compound	symmetry	functional	magnetic moment [μB/atom]
PbTi(BO3)2	R-3	DFT (r2SCAN)	0.00